Computed values

an As dangling bond (backed by one As, one Ga and one In) near the interface of Al2O3 on As-terminated In0.5Ga0.5As(001), 1.3 Å into the In0.5Ga0.5As from interface 2, the lower As-terminated (001) face of In0.5Ga0.5As against Al2O3
functional: TASK
remark: one site in one model; one charge is only metastable; the defect moves or rebonds away from this site; the same calculation in HSE06 failed its lab check on Si and SiC
transition level above valence band of In0.5Ga0.5As (+1/0): -0.36 eV
transition level above valence band of In0.5Ga0.5As (+1/-1): -0.38 eV